{"compound": "CuCrO5As", "space_group": "C2/c", "method": "r2SCAN+rVV10", "computed direct band gap [eV]": 0.88}
{"compound": "AlCaTeI2", "space_group": "P3m1", "system": "without spin polarization", "method": "r2SCAN+rVV10", "computed direct band gap [eV]": 1.95}